First-principles data

crystal, space group, case, theory, remark, E_f [eV/atom]
orthorhombic Ni2CoMoSi5, Imm2, -, DFT-LDA, doubtful: it includes the strain energy of another functional's geometry, -0.4
Li2Ti3VO8, P4332, -, r2SCAN meta-GGA, not the ground state, -3.0
Cs2PbTe2, Ibam, -, SCAN+rVV10, doubtful: it includes the strain energy of another functional's geometry, -0.9
trigonal Ga2CoS4, P-3m1, -, rVV10, -, -0.7
orthorhombic Sc3Ga2InN6, Amm2, -, WC, doubtful: it includes the strain energy of another functional's geometry, -1.2
monoclinic Tl4SrBaSe4, P2/m, -, N12, doubtful: it includes the strain energy of another functional's geometry, -0.9
rhombohedral InB4N2Sb3, R3m, -, r²SCAN+rVV10, -, 0.6
La2Bi2O4I3Br, I4mm, -, MACE-MPA-0+D3(BJ) (machine-learned potential), -, -2.2
BeZn4S3Se2, I-4m2, -, r2SCAN meta-GGA, -, -0.9
tetragonal Tl2Ni2PtIrTi2, P-4m2, -, PET-OMat-S (machine-learned potential), -, -0.2
trigonal Co3Mn2Si, P-3m1, -, RPA@PBEsol, doubtful: it includes the strain energy of another functional's geometry, -0.3
NbW3S5Te3, P3m1, -, TM, doubtful: it includes the strain energy of another functional's geometry, -0.6
monoclinic TiMnSm2O6, P2_1/c, -, PBE+U, -, -3.4
Ti3SiC, Cmcm, -, DFT-LDA, -, -0.9
Mo5Ru, C2/m, -, MACE-MPA-0 (machine-learned potential), -, 0.3
Sc4NO3, Pm-3m, -, SevenNet-l3i5 (machine-learned potential), -, -2.7
tetragonal IrVCaGe2, I-4m2, -, BLYP, doubtful: it includes the strain energy of another functional's geometry, -0.4
IrMn7, Fm-3m, -, DFT (PBEsol), doubtful, 0.0
orthorhombic Ag2Ta, Immm, -, HSE06 hybrid DFT, -, 0.4
tetragonal Al4PtNiIr4Mn2Hf4, I-42m, -, r2SCAN meta-GGA, -, -0.8
rhombohedral Mo3NbHf2, R-3m, -, r2SCAN meta-GGA, -, -0.1
monoclinic Re2YLaCSi2, Cm, -, PET-OMat-S (machine-learned potential), -, -0.6
Sc3As2Se, C2/m, C2/m order, r2SCAN meta-GGA, -, -1.7
monoclinic TaLuS4, P2/c, -, rSCAN, doubtful: it includes the strain energy of another functional's geometry, -1.5
orthorhombic CoMo5Ti2, Pmmm, -, PET-OMat-S (machine-learned potential), -, -0.1
Ta2Cu3, P4/nmm, -, SCAN, doubtful: it includes the strain energy of another functional's geometry, 0.1
orthorhombic InCdBr3, Pnma, -, DFT (PBEsol), -, -0.9
tetragonal GaNiCo2, P4/mmm, -, PET-OMat-S (machine-learned potential), -, -0.1
tetragonal In5AlCu2P4S4, I-42m, -, HSE06 hybrid DFT, -, -0.5
monoclinic TaLi2O3, C2/m, C2/m order, HSE06 hybrid DFT, doubtful: it includes the strain energy of another functional's geometry, -2.5
tetragonal CuRh2Hf, P4/mmm, -, DFT-LDA, -, -0.7
hexagonal PbY2C, P6_3/mmc, -, MS0, -, -0.6